Simulation summary

gaseous TaCl4I, name: tetrachloroiodotantalum
functional: ωB97M-V without VV10//ωB97X-D3(BJ)
remark: not checked against measurements
electronic contribution to the mean static polarizability: 20.4 Å3

gaseous AlHEt, name: ethylhydridoaluminium
functional: ωB97M-V without VV10//ωB97X-D3(BJ)
remark: not checked against measurements
electronic contribution to the mean static polarizability: 10.3 Å3

gaseous Me2SO, name: dimethyl sulfoxide
functional: ωB97M-V without VV10//ωB97X-D3(BJ)
remark: not checked against measurements
electronic contribution to the mean static polarizability: 7.86 Å3

gaseous GaMeBr2, name: dibromo(methyl)gallium
functional: ωB97M-V without VV10//ωB97X-D3(BJ)
remark: not checked against measurements
electronic contribution to the mean static polarizability: 12.7 Å3

gaseous GeMe2(OH)2, name: dihydroxydimethylgermane
functional: ωB97M-V without VV10//ωB97X-D3(BJ)
remark: not checked against measurements
electronic contribution to the mean static polarizability: 9.51 Å3

gaseous GeMe3(CH2Ph), name: (benzyl)trimethylgermane
functional: ωB97M-V without VV10//ωB97X-D3(BJ)
remark: not checked against measurements
electronic contribution to the mean static polarizability: 22.4 Å3

gaseous MoCp2(OMe)2, name: bis(cyclopentadienyl)dimethoxomolybdenum
functional: ωB97M-V without VV10//ωB97X-D3(BJ)
remark: not checked against measurements
electronic contribution to the mean static polarizability: 26.0 Å3

gaseous InCl(OH)2, name: chlorodihydroxoindium
functional: ωB97M-V without VV10//ωB97X-D3(BJ)
remark: not checked against measurements
electronic contribution to the mean static polarizability: 8.41 Å3